{"formula": "bare NiSi (010) substrate (Pnma axes, b < a, c)", "case": "surface Ni atom (bonded to 4 Si, and to Zr of the adsorbate; level with the adsorbate-free surface's top heavy atom) beside intact adsorbed ZrCp(NMe2)3, coverage 0.44 × 10¹⁴ cm⁻²", "xc": "PBEsol ΔSCF on r2SCAN+rVV10 geometries", "remark": "its lab check passed, but had no case like this; the thin slab distorts; the surface is metastable, as it has a lower form; partly dissociated, with a bond stretched by over 18%; its calibration, in a metal, may not carry over", "Ni 2p3/2 BE (vs. EF, one-point calibration to experiment) [eV]": 852.94}